Computed values

Task: estimate the r²SCAN result for a Zn atom (bonded to 4 O; 3.47 Å from the defect) at interstitial H (charge +1; as a hydroxyl; nearest metals Zn at 2.4 Å, Zn at 2.4 Å, In at 2.6 Å, Zn at 2.7 Å and In at 2.9 Å) in a-InGaZnO₄ cooled at a rate of 3 × 10¹² K/s (remark: such values missed their lab check; a learned potential made the glass).
Answer: quadrupole coupling C_Q of ⁶⁷Zn -16.9 MHz and field-gradient asymmetry η 0.18